Calculated properties

Calculations on a Zn atom (bonded to 4 O; 3.81 Å from the defect) at interstitial H (charge -1; as a hydroxyl; nearest metals Zn at 2.2 Å, Zn at 2.3 Å, Ga at 2.4 Å, In at 2.7 Å and In at 3.0 Å) in a-InGaZnO$_{4}$ with r²SCAN (remark: such values missed their lab check; a learned potential made the glass; it may ionize in a larger cell; metals trap two of the electrons, and in HSE06 such forms are almost never as stable as charge +1; includes a lasting rearrangement of the glass) yield a quadrupole coupling C_Q of ⁶⁷Zn of -20.3 MHz and a field-gradient asymmetry η of 0.27.